Simulation summary

Compound, Space group, Theory, m_e* [m_0]
FeSeS, "Pmn2₁, no. 31", DFT (PBEsol), 1.40